1. Sn2WO5 [P21/c], O vacancy: the study of a defect in HSE06 (with r2SCAN+rVV10's lattice and size correction) deepest defect transition level measured from the nearer of the VBM and CBM (HSE06) 1.06 eV
2. 2H-silver gallium oxide, (10-10) face: DFT (r2SCAN) γ_surf 0.85 J m⁻²